First-principles data

- near-surface diffusion of atomic O into the Cu(111) slab, the most weakly bound atom of an adsorbed layer of 5.9 O atoms/nm² (3 per cell), with the others left on the surface, from its most stable site up to 2.15 Å deep to that 2.15 to 4.3 Å deep: rev-vdW-DF2 (remark: not checked against measurements; a host atom moved far off its site; the saddle leads to a state with another adatom moved) overall activation barrier Ea (not ZPE-corrected) 1.11 eV, ZPE(TS) − ZPE(IS) 0.02 eV
- rearranged form of fluorinated α-Al2O3(1-102), with terminal F and bridging F, after replacing 0.8 O per nm² by 2 F each, removal of one surface atom as AlF3(g), 1.22 nm² cell: rev-vdW-DF2//r2SCAN+rVV10 (remark: not checked against measurements; a rebuilt layer, which a real surface needn't reach; an upper bound) removal energy of the most easily removed site found, with surface species providing any ligands 2.82 eV
- the reaction ScCp3(g) + 5/4 SiH3Cl(g) → ScSi(s) + 3 CpH(g) + 1/4 SiHCl3(g) + 1/2 HCl(g): optB88-vdW//rev-vdW-DF2 (remark: this method missed its lab check, putting depositions too far uphill) E_elec(products) − E_elec(reactants) 1.95 eV, ΔrG at 200 °C, pi = 1 bar for every gas 0.90 eV, ΔrG at 300 °C, pi = 1 bar for every gas 0.66 eV, ΔrG at 400 °C, pi = 1 bar for every gas 0.44 eV
- Nb2N (space group P-31m, no. 162), palladium on the nitrogen site, the lowest of the inequivalent sites: r2SCAN q_Bader(Pd) -1.42 e, local magnetic moment on Pd 0 μ_B, relaxation volume 18.0 Å3, minimum Pd-Nb distance 2.34 Å, minimum Pd-N distance 2.94 Å
- α-cristobalite SiO2(101) with a single-silanol density of 4.9 nm⁻², reaction Ge-O-H* + Ti(OMe)4 → Ge-O-Ti(OMe)3* + MeOH (next cycle's ligand exchange; following O-H* + GeCl4 → O-GeCl3* + HCl and then O-GeCl3* + H2O → O-GeCl2(OH)* + HCl and then O-GeCl2(OH)* + H2O → O-GeCl(OH)2* + HCl and then O-GeCl(OH)2* + H2O → O-Ge(OH)3* + HCl; the grafted Ge is bonded to one O of the surface), 1.63 nm² cell: HSE06-D3(BJ)//r2SCAN+rVV10 (remark: not checked against measurements) reactant Ead (negative for exothermic adsorption) -1.36 eV, reaction energy from separated reactants to separated products -0.81 eV, energy of reaction ΔEr at the most favourable site studied (reactants and products both separated) -0.90 eV, E(adsorbed products before desorption) − E(separated reactants) -1.38 eV, energy change on desorption of the product molecule (adsorbed → gas) 0.56 eV
- a Si dangling bond (backed by two C and one N) with Al in place of the Si near the interface of nitrided SiO2 on 4H-SiC(11-20), 0.7 Å into the 4H-SiC from interface 2: TASK (remark: one site in one model; shallow levels aren't counted) stable charge state in the p-type limit (EF at the top of the 4H-SiC valence band) 0.00 e, stable charge state at the CBM of 4H-SiC -1 e
- bare, unpassivated (10-10) GaN, C atom (bonded to 3 H, and to Ga of the surface) of intact adsorbed AlMe3, coverage 1.01 per nm²: r2SCAN+rVV10 (remark: partly dissociated, with a bond stretched by over 18%; at best metastable, as a reacted form is lower) C-H bond length (min) 1.09 Å, C-H bond length (max) 1.10 Å, bond length between adsorbate C and surface Ga 2.00 Å, Δz above the uppermost heavy atom of the adsorbate-free surface 2.0 Å
- Ga on Cu's site in amorphous Cu50Ta50, mean over sites: PBEsol on r2SCAN geometries (remark: not checked against measurements; a learned potential made the glass; only 2 sites gave a value) substitutional formation energy referenced to bulk Ga and bulk Cu -0.57 eV
- SiH2(SiH3)-H + H2O (aqueous Si–H cleavage, NH3-assisted, Si cluster model), 3 further explicit waters, etchant at 1 mol/L, associative path: r2SCAN-D4/SMD//B3LYP-D4 (remark: this method missed its lab check) Gibbs energy of activation at 25 °C taken as the largest increase from the reactants or any preceding minimum 73.5 kJ mol⁻¹, base-10 logarithm of the per-bond Eyring rate in s⁻¹ at 25 °C and an etchant concentration of 1 mol L⁻¹ -0.1
- reaction IrF* → Ir* + F* on Si-terminated IrSi(011) (axes b < a < c) precovered with 5.1 F per nm², 1.57 nm² cell: rev-vdW-DF2 (remark: this method missed its lab check on clean surfaces' barriers; the surface itself rearranges) activation energy (Ea) relative to the adsorbed reactant state 0.50 eV
- ZrO2:Ga (Pca2₁, 6.25% cation-site substitution, 1.56% of O sites vacant for charge balance), (001) film at -2% biaxial strain, one quasi-random Zr30Ga2O63 cell, uniform polarization reversal with the polar and spacer layers swapping roles: r2SCAN+rVV10 volume per cation at the transition state 32.85 Å3, theoretical Eg (at the transition state) 3.98 eV
- amorphous In-Ga-Zn oxide (In:Ga:Zn = 2:1:1), O atom (bonded to 3 In and 1 Ga; 3.31 Å from the defect) at an O vacancy with one H 2.1 Å away (charge -1; as H on metal; the missing O was bonded to 2 Ga and 1 Zn; the metals nearest to the vacant site are Ga at 1.6 Å, Zn at 1.9 Å, Ga at 1.9 Å, Ga at 2.7 Å and Zn at 3.4 Å): LAK on r2SCAN geometries (remark: such values missed their lab check; a learned potential made the glass; it may ionize in a larger cell; metals trap two of the electrons, and in HSE06 such forms are almost never as stable as charge +1) C_Q (e²qQ/h) of ¹⁷O -1.17 MHz